Computed values

HfPdRuCu (space group P4/mmm), 1 + 1 superlattice by DFT (LDA) (remark: doubtful: it includes the strain energy of another functional's geometry) -> energy of formation -0.50 eV/atom
Ni2MnLu2 (space group Immm) by DFT (r2SCAN) -> energy of formation -0.39 eV/atom